{"formula": "interfacial Ge dangling bond (Si₂Ge back-bonds) at SiO2 on unstrained Si0.75Ge0.25(001)", "case": "0.9 Å into the Si0.75Ge0.25 from interface 1, total charge 0, reaction: Ge• + HF → Ge-F + H", "xc": "r2SCAN + transition-state theory with a kT/h prefactor", "remark": "one path at one site in one model; the released atom ends up bonded, not free; the products have a lower arrangement; not checked against measurements", "zero-point-corrected log10 of the reverse reaction rate in s⁻¹ at 125 °C": 3.2, "zero-point-corrected log10 of the reverse reaction rate in s⁻¹ at 400 °C": 7.4}
{"formula": "oxygen vacancy (V_O) close to the interface between amorphous La2O3 and amorphous HfO2", "case": "0.5 Å into the amorphous La2O3 from interface 1, total charge +2, reaction: among the atoms of H in the O vacancy + H on a nearby anion, a step that breaks La-O, La-O, La-O, La-O, La-H, Hf-O, Hf-H and O-H and forms La-H, La-O, La-O, La-O, La-H, La-H, O-H, Hf-O and Hf-H", "xc": "r2SCAN + transition-state theory with a kT/h prefactor", "remark": "one path at one site in one model; a more direct path may be much lower; may include a change elsewhere in the stack; not checked against measurements", "zero-point-corrected log10 of the reverse reaction rate in s⁻¹ at 125 °C": 1.5, "zero-point-corrected log10 of the reverse reaction rate in s⁻¹ at 400 °C": 6.4}